Calculated properties

Q: What does DFT-r2SCAN give for an O atom (bonded to 2 Ga and 2 Zn; 2.74 Å from the defect) at an O vacancy (charge 0; the missing O was bonded to 1 Ga and 3 Zn; nearest metals Ga at 1.4 Å, Zn at 1.6 Å, Zn at 2.2 Å, Zn at 2.3 Å and Zn at 3.2 Å) in amorphous Ga-Zn-O with Ga:Zn = 1:2 (remark: not checked against measurements; a learned potential made the glass; with the core hole its sign may differ)?
A: The O 1s XPS binding energy shift (initial-state approximation) referenced to the mean of all O sites in the defect-free film is -0.09 eV and the initial-state O 1s core-level shift (CLS) from the same atom's binding energy in the pristine structure is -0.21 eV.

Task: estimate the DFT-r2SCAN result for an O atom (bonded to 3 Ga; 2.80 Å from the defect) at interstitial H (charge -1; as a hydroxyl; nearest metals Ga at 2.4 Å, Ga at 2.5 Å, Ga at 2.5 Å, Ga at 2.7 Å and Ga at 2.9 Å) in amorphous Ga-Zn-O with Ga:Zn = 5:1 (remark: not checked against measurements; a learned potential made the glass; metals trap two of the electrons; includes a lasting rearrangement of the glass; without the cell's charged background, about 0.2 eV higher per unit of positive charge; with the core hole its sign may differ).
Answer: O 1s XPS binding energy shift (initial-state approximation) referenced to the mean of all O sites in the defect-free film -0.46 eV and initial-state O 1s core-level shift (CLS) from the same atom's binding energy in the pristine structure -0.73 eV